amorphous SiO2 with 4.1 OH per nm², etch step (*O)2Si(OH)2 + HF(g) + H2O(g) → (*O)2SiF(OH) + H2O(g) + H2O(g) (HF replacing OH, with H2O as the proton's relay), at a site where one Si atom starts bonded to O at 1.60, O at 1.63, O at 1.64, O at 1.64 Å, 1.45 nm² cell by rev-vdW-DF2//r2SCAN+rVV10 (remark: r2SCAN+rVV10 missed its lab check on barriers; one patch of a glass that a learned potential made; one site of one small amorphous model; the surface is metastable, as it has a lower form) → forward activation barrier starting from the adsorbed reactant 0.68 eV, transition-state energy vs. reactants at infinite separation -0.69 eV, reverse activation barrier relative to the adsorbed products 0.23 eV, overall barrier including desorption (largest rise from any state to a later one) 1.23 eV
Si(100)-(2×1), with one H on each dimer atom, etch step (*Si)2(*SiH)SiF + HF(g) + NH3(g) → (*Si)(*SiH)SiF2 + *SiH + NH3(g) (HF breaking the Si-Si back bond, with NH3 as the proton's relay), 1.18 nm² cell by ωB97M-V//r2SCAN+rVV10 (remark: r2SCAN+rVV10 missed its lab check on barriers) → forward activation barrier starting from the adsorbed reactant 0.96 eV, transition-state energy vs. reactants at infinite separation -0.03 eV, reverse activation barrier relative to the adsorbed products 1.19 eV